PtNi3Ge4 (Pmc21), uniaxial strain ε = +4.5% along [100]; r2SCAN; DOS within ~0.4 eV of EF 0.309 states/eV per atom; uniaxial stress σ (positive in tension) 5.117 GPa
MoReS2Se2 (Pm), (001) plane strained biaxially by -1.2%; PBE+D3(BJ); DOS within ~0.4 eV of EF 0.179 states/eV per atom; E_strain 3.907 meV atom⁻¹; ⟨σ∥⟩ (tension positive) -2.843 GPa
MnFeNi2 (Pmm2); SCAN (remark: doubtful: the result may owe much to the strain of another method's geometry); DOS within ~0.4 eV of EF 0.667 states/eV per atom; DOS spin polarization near EF -30.31 %; maximum spin magnetic moment on a single atom 3.434 Bohr magnetons
Hf2TiN3 (C2/m), C2/m ordering; r2SCAN; DOS within ~0.4 eV of EF 0.357 states/eV per atom
Ba3Mo2O7 (I4/mmm); PBE; DOS within ~0.4 eV of EF 0.375 states/eV per atom
Fe3TlTe3 (P63/m), uniaxial strain ε = +0.8% along [0001]; PBE; DOS within ~0.4 eV of EF 0.647 states/eV per atom; DOS spin polarization near EF 37.07 %; maximum spin magnetic moment on a single atom 2.173 Bohr magnetons; E_strain 0.226 meV atom⁻¹; uniaxial stress σ (positive in tension) 0.518 GPa
Mo3ReS8 (Imm2), +1.8% [001]/[010] shear strain; PBE+D3(BJ); DOS within ~0.4 eV of EF 0.241 states/eV per atom; E_strain 0.381 meV atom⁻¹; shearing stress (τ) 0.390 GPa
lautite (CuAsS); r2SCAN; DOS within ~0.4 eV of EF 0.070 states/eV per atom
ordered SnS0.75Se0.5Te0.75 (Pm), uniaxial strain ∥ [010]: -3.6%, transverse dimensions constant; PBE+D3(BJ); DOS within ~0.4 eV of EF 0.319 states/eV per atom; E_strain 9.074 meV atom⁻¹; uniaxial stress σ (positive in tension) -2.788 GPa
Fe2OF3 (Amm2); PBEsol (remark: doubtful); DOS within ~0.4 eV of EF 0.748 states/eV per atom; DOS spin polarization near EF -81.73 %
Li2Fe3TeO8 (P63mc), +4.5% biaxial strain in the (0001) plane, other dimensions held; PBE; DOS within ~0.4 eV of EF 0.441 states/eV per atom; DOS spin polarization near EF -51.18 %; maximum spin magnetic moment on a single atom 3.914 Bohr magnetons; E_strain 29.02 meV atom⁻¹; ⟨σ∥⟩ (tension positive) 9.502 GPa
Nb6SiC2N3 (Amm2), uniaxial strain ε = +0.8% along [001]; PBE; DOS within ~0.4 eV of EF 0.519 states/eV per atom; E_strain 0.502 meV atom⁻¹; uniaxial stress σ (positive in tension) 1.914 GPa
Ti3Co2Ni2Si5 (Pmm2); PBEsol; DOS within ~0.4 eV of EF 0.399 states/eV per atom
Ge4Si5C3 (P3m1), P = 2 GPa; PBE (remark: doubtful); DOS within ~0.4 eV of EF 0.141 states/eV per atom
ordered PdNi3Ge3.5Si0.5 (Pm), (001) plane strained biaxially by -0.5%; r2SCAN; DOS within ~0.4 eV of EF 0.297 states/eV per atom; E_strain 0.647 meV atom⁻¹; ⟨σ∥⟩ (tension positive) -1.218 GPa
HfSi5C3Ge3 (P3m1); PBE (remark: doubtful); DOS within ~0.4 eV of EF 0.316 states/eV per atom